aluminum arsenide in #55, (010) facet by r2SCAN+rVV10 → E_surf 0.9 J m-2
Sc₂BiTe in #57, (010) facet by r2SCAN+rVV10 → E_surf 0.9 J m-2
KGa3Al2SnP6 in P3m1, (0001) surface by DFT (r2SCAN) (remark: may be polar) → E_surf 0.6 J m-2
C49 zirconium disilicide, (151) facet by DFT (r2SCAN) → E_surf 1.6 J m-2
Al₄SnTe₄ in #205, (111) facet by DFT (r2SCAN) → E_surf 0.5 J m-2
Ga₄Al₂P₄S₃ in #31, (110) facet by DFT (r2SCAN) → E_surf 0.8 J m-2
Ta5Mo4B2 in Cmmm, (111) surface by DFT (r2SCAN) → E_surf 3.0 J m-2
Ra₈Hg₄Sn₃Bi in #25, (121) facet by DFT (r2SCAN) → E_surf 0.4 J m-2
AgBeAuSiTe4 in I-4, (102) surface by DFT (r2SCAN) → E_surf 0.3 J m-2
Rb₅PdO₂Te in #123, (100) facet by r2SCAN+rVV10 → E_surf 0.3 J m-2
LiAgGa₂Se₄ in #82, (101) facet by r2SCAN+rVV10 → E_surf 0.5 J m-2
CdAlGe3Si3AsS in R3m, (0001) surface by DFT (r2SCAN) (remark: may be polar) → E_surf 0.9 J m-2